Computed values

1. orthorhombic Ti3VSi4 (Pmmm), +1.2% uniaxial strain along [100]: PW91 density of states N(E) averaged over approximately EF ± 0.2 eV 0.650 states/eV per atom
2. monoclinic HfRu2NiSi4 (Pm), +1% uniaxial strain along [001], other dimensions held: r²SCAN density of states N(E) averaged over approximately EF ± 0.2 eV 0.296 states/eV per atom, energy difference ΔE with respect to the unstrained lattice 1.342 meV per atom, uniaxial tensile stress (negative in compression) 3.112 GPa
3. cubic elemental silver (Ag) (Im-3m): LDA density of states N(E) averaged over approximately EF ± 0.2 eV 0.279 states/eV per atom, mean Fermi velocity ⟨vF⟩ 13.78 10⁵ m/s
4. tetragonal La2CoO4 (I4/mmm), +1% biaxial strain in the (110) plane: PBE density of states N(E) averaged over approximately EF ± 0.2 eV 0.400 states/eV per atom, spin polarization near the Fermi level -63.14 %, maximum spin magnetic moment on a single atom 1.469 μ_B, energy difference ΔE with respect to the unstrained lattice 1.660 meV per atom, mean in-plane stress σ∥ (positive = tensile) 2.084 GPa; vs experiment: unstrained La2CoO4 (phase not stated): ordered moment 2.9 μB (single crystal, for Co, same in both magnetic phases, not corrected for zero-point reduction, neutron diffraction)